Calculated properties

derived from first-order quasi-harmonic phonons in HSE06 (with r2SCAN's k-mesh correction) run on wurtz-kesterite Ag2ZnSiS4 finished: adiabatic-to-isothermal elastic relaxation strength at 300 K with the HSE06 hybrid functional = 11.06 parts per thousand